First-principles data

ZnAl2SnO6 (P-3m1), -2% biaxial strain in the (0001) plane by PBE+D3(BJ) → energy relative to the unstrained cell 9.560 meV/atom, mean in-plane stress, positive in tension -6.834 GPa
low quartz (SiO₂), +2% uniaxial strain along [0001] by BKS (force field) → energy relative to the unstrained cell 1.592 meV/atom, uniaxial stress, positive in tension 1.991 GPa
trigonal CdZn₃O₄ (P3m1, no. 156), +1.5% biaxial strain in the (0001) plane by WC (remark: doubtful: it includes the strain energy of another functional's geometry) → energy relative to the unstrained cell 3.522 meV/atom
monoclinic Ge₄Si (C2/m, no. 12), +1.6% biaxial strain in the (100) plane by GFN1-xTB (tight binding) → energy relative to the unstrained cell 4.981 meV/atom, mean in-plane stress, positive in tension 2.044 GPa
tetragonal Al₅P₄As (I-4, no. 82), -1% biaxial strain in the (001) plane by PET-OMAD-S (machine-learned potential) → energy relative to the unstrained cell 1.435 meV/atom, mean in-plane stress, positive in tension -1.133 GPa
B2 MgAu, +1.5% biaxial strain in the (111) plane by PET-OMat-S (machine-learned potential) → energy relative to the unstrained cell 3.948 meV/atom, mean in-plane stress, positive in tension 2.285 GPa
W₂Se₃Te, nanosheet, +1.6% biaxial strain in its plane by Stillinger-Weber (force field) → energy relative to the unstrained cell 7.041 meV/atom, mean in-plane stress, positive in tension 2.107 N/m
rhombohedral C (R-3m, no. 166), -1.6% biaxial strain in the (0001) plane by GFN1-xTB (tight binding) → energy relative to the unstrained cell 21.57 meV/atom, mean in-plane stress, positive in tension -25.75 GPa
cementite (Fe3C) (Pnma), +2% uniaxial strain along [001], other dimensions held by SevenNet-0 (machine-learned potential) → energy relative to the unstrained cell 2.652 meV/atom, uniaxial stress, positive in tension 4.425 GPa
TiSiO4 (P2), +3% biaxial strain in the (100) plane, other dimensions held by rigid-ion Morse (force field) → energy relative to the unstrained cell 5.107 meV/atom, mean in-plane stress, positive in tension 1.804 GPa
AlN, -1.6% biaxial strain in the (0001) plane by MEAM (force field) → energy relative to the unstrained cell 6.263 meV/atom, mean in-plane stress, positive in tension -6.143 GPa
tetragonal NiAu₂O₄ (I4₁/a, no. 88), -1% biaxial strain in the (001) plane by DFT-PBE → energy relative to the unstrained cell 2.093 meV/atom, mean in-plane stress, positive in tension -2.631 GPa
AgAlTe2 (Pm), +1.5% uniaxial strain along [100] by PET-OMat-S (machine-learned potential) → energy relative to the unstrained cell 0.503 meV/atom, uniaxial stress, positive in tension 0.405 GPa
tetragonal KCdSb (P4/nmm, no. 129), +0.75% uniaxial strain along [110] by DFT-r2SCAN → energy relative to the unstrained cell 0.216 meV/atom, uniaxial stress, positive in tension 0.257 GPa
orthorhombic Fe₇Pt₈Ni (Cmmm, no. 65), -1% biaxial strain in the (001) plane by MACE-MPA-0 (machine-learned potential) → energy relative to the unstrained cell 3.133 meV/atom, mean in-plane stress, positive in tension -3.585 GPa
rhombohedral Sn₄GeSi₃ (R3m, no. 160), +1% biaxial strain in the (0001) plane, other dimensions held by PET-OMat-S (machine-learned potential) → energy relative to the unstrained cell 1.627 meV/atom, mean in-plane stress, positive in tension 0.899 GPa